Simulation summary

AuAg4 in I4/m; LDA; elastic stiffness constant C33 181.5 GPa; elastic stiffness constant C44 65.03 GPa; VRH Poisson's ratio 0.382; longitudinal wave speed cL in a polycrystal 4.041 km/s; polycrystalline transverse sound velocity 1.764 km/s; Debye characteristic temperature from elastic data 234.8 K
CoPtNi2Si5 in Imm2, +3% biaxial strain in the (001) plane; r²SCAN; longest Pt–neighbour distance in the first coordination sphere 2.756 Å; out-of-plane strain normal to (001) -3.902 %
hexagonal yttrium silver oxide (YAgO₂) in P6₃/mmc; r²SCAN; Hill-averaged shear modulus GH 30.33 GPa; VRH Young's modulus 83.69 GPa; elastic stiffness constant C11 179.3 GPa; elastic stiffness constant C12 62.90 GPa; elastic stiffness constant C13 78.34 GPa
trigonal W₂Re₂S₅Te₃ in P3m1, -1% biaxial strain parallel to (0001); r2SCAN+D3(BJ); atomic volume 19.7 Å³ per atom
tetragonal copper mercury germanide (Cu₉Hg₂Ge) in P4/mmm, using the Cu₉Zn₂Ge cell parameters; WC; density of electronic states g(E) within roughly 0.4 eV on either side of the Fermi level 0.237 states/eV per atom
monoclinic copper mercury aluminum sulfide (Cu₂HgAl₂S₅) in Cc; GGA-PBEsol; energy relative to the Cm ordering with 68% unlike pairs 27.49 meV per atom
monoclinic lanthanum indium germanide (La₃In₄Ge₂) in C2/m, +1.5% biaxial strain parallel to (001); r²SCAN; atomic volume 28.6 Å³ per atom
cubic intermetallic AlYCu₂ in Fm3̄m; OFR2; atomic volume 16.3 Å³ per atom
monoclinic intermetallic NbW₄Mo₂ in Cm; LDA+SOC; density of electronic states g(E) within roughly 0.2 eV on either side of the Fermi level 0.451 states/eV per atom
monoclinic intermetallic Nb₄W₅ in C2/m; PET-OMat-S (machine-learned potential); atomic volume 17.0 Å³ per atom
cubic Bi₂Ge₂O₇ in Fd3̄m, +2.4% axial strain along [001] at fixed cross-section; GGA-PBEsol; E_strained − E_unstrained 5.901 meV per atom; uniaxial stress σ (positive in tension) 6.894 GPa
hexagonal intermetallic LaCuPb in P6₃mc, -0.75% biaxial strain parallel to (101̄0); HSE; density of electronic states g(E) within roughly 0.2 eV on either side of the Fermi level 0.138 states/eV per atom; E_strained − E_unstrained 1.042 meV per atom; average in-plane stress (σxx + σyy)/2 (tensile > 0) -0.870 GPa